First-principles data

When self-trapped holes (a peroxide at charge +2) in amorphous In-Ga-Zn oxide (In:Ga:Zn = 4:2:3) (E_F at E_CBM, compared with the undefected film) is calculated with HISS (remark: a learned potential made the glass; not checked against measurements, and a related check on crystals missed), the std. dev. across sites of the q = +2 formation energy at the top of the valence band is 0.39 eV.